* MgO (magnesium monoxide), nitrogen–vacancy defect pair (NO–VO), charge +2, spin 1/2, about C2 symmetry, nucleus: Mg with 5 O at 2.08 to 2.13 Å and 1 N at 2.22 Å, 2.22 Å from the atom with the most spin, mean of 2 alike: HSE06 hybrid DFT (remark: the sign means little, as η is near 1) ²⁵Mg NQCC 1.35 MHz, ηQ 0.94